PtCuIr in F-43m by DFT (PBEsol) → formation enthalpy 0.62 eV per atom
monoclinic Lu2Si2O7 in P2_1/m, monoclinic by DFT (PBEsol) (remark: doubtful) → hole conductivity effective mass (directional harmonic mean) 2.623 m_0
trigonal Al4Se3S in P3m1, trigonal by PBE+D3(BJ) → hole conductivity effective mass (directional harmonic mean) 0.463 m_0, Voigt–Reuss–Hill shear modulus 19.07 GPa, polycrystalline Young's modulus (Hill) 47.57 GPa, C11 97.50 GPa, C12 26.31 GPa
tetragonal NbBi in I4_1md, tetragonal, biaxial ε∥ = -1.6%, (001) plane by PW91 → average volume per atom 23.1 Å3/atom
orthorhombic Fe2PdPt3Ni2 in Pmmm, orthorhombic by MACE-MPA-0 (machine-learned potential) → average volume per atom 13.7 Å3/atom
tetragonal CdSnP2 in P-4m2, tetragonal, at a pressure of 2 GPa by DFT (PBEsol) (remark: without LO-TO splitting) → highest optical phonon frequency at Γ 329 cm⁻¹
Sc2SeTe2, two-dimensional (2D) nanosheet, +3% in-plane uniaxial strain perpendicular to the shortest lattice vector by optB88-vdW → hole conductivity effective mass (directional harmonic mean) 0.194 m_0, ΔE vs. the undeformed cell 5.999 meV/atom, uniaxial membrane stress (negative in compression) 2.217 N/m
rhombohedral BiFeO3, biaxial ε∥ = +1%, (0001) plane by DFT (PBE) → strain along the (0001) plane normal -0.672 %